DFT results

With PET-OMat-S (machine-learned potential), we obtain for IrZr$_6$TeSe [P$\bar{6}$2c, No. 190] a cell volume per atom of 21 Å³ per atom. Calculations on ordered Cd$_{0.5}$Hg$_{0.5}$BeTe$_2$ [I$\bar{4}$2m, No. 121] with vdW-DF2 yield a hole conductivity effective mass (directional harmonic mean) of 0.155 m_0, an arithmetic mean of the Voigt and Reuss shear moduli of 18.03 GPa, an E$_{VRH}$ of 46.66 GPa, a C11 of 52.63 GPa, a C12 of 28.92 GPa and a C13 of 29.31 GPa. With SOGGA, we obtain for CeCs$_2$IBr$_5$ [Cm, No. 8] a calculated E$_{gap}$ of 1.1 eV. Calculations on a neutral gallium vacancy (5-fold site) in Ga$_3$Pd$_4$La$_2$Si [C222, No. 21] (periodic cell with 30 atoms) with r2SCAN meta-GGA yield an average outward movement of the atoms coordinating the defect site of -0.121 Å and a largest displacement of a host atom of 0.301 Å.